r²SCAN gives GdCuO2 (space group P63/mmc) (-1% biaxial strain in the (0001) plane) (remark: without LO-TO splitting) a maximum zone-center phonon frequency (no LO-TO splitting) of 728 1/cm.
HSE06+D3 predicts that ordered Hf<sub>0.5</sub>Zr<sub>0.5</sub>S<sub>1.5</sub>Se<sub>0.5</sub> (space group Pm, monoclinic) has a computed E<sub>gap</sub> of 1.54 eV.
r2SCAN+rVV10 gives AgPN<sub>2</sub> (space group I-42d, tetragonal) a ΔE<sub>f</sub> of -0.23 eV/atom.
LDA (VWN) gives ZnPd<sub>2</sub>Ta (space group P4/mmm, tetragonal) a N(E) within ~0.2 eV of E<sub>F</sub> of 0.486 states/eV per atom.
r²SCAN gives PdMoHf<sub>2</sub> (space group P4/mmm, tetragonal) a lowest zone-center optical phonon frequency (negative if imaginary) of 78.11 1/cm.
PET-OMAD-S (machine-learned potential) predicts that RuMoW<sub>2</sub> (space group Fm-3m, cubic) has a polycrystalline longitudinal sound velocity of 5.059 km s⁻¹, a speed of sound (shear waves, polycrystal) of 2.236 km s⁻¹ and a Debye characteristic temperature from elastic data of 304.1 K.
HSEsol predicts that GaLi<sub>3</sub> (space group Fm-3m, cubic) (external pressure of 3 GPa) has a N(E) within ~0.2 eV of E<sub>F</sub> of 0.316 states/eV per atom and a mean Fermi speed of 9.863 10⁵ m/s.
r²SCAN predicts that B<sub>4</sub>N<sub>3</sub>P (space group Cm, monoclinic) (-1.5% equibiaxial strain in (001)) has a cell volume per atom of 7.1 A^3/atom.